DFT results

compound & case & method & remark & infrared intensity (per cell, summed over both in-plane directions) [km/mol] \\
\hline
Q³ α-cristobalite SiO$_{2}$(101) surface (4.9 SiOH nm⁻²) & band of the skeletal bend at CH bonded to two C and Hf (the lower in wavenumber of 2 such; 4 modes per cell) at the reacting site after the step O-H* + HfCp2Me2 → O-Hf(C5H5)2Me* + CH4, 1.6 nm² cell & DFT (PBEsol) & not checked against measurements; the product may have lower forms; rough, from few k-points & 2.7 \\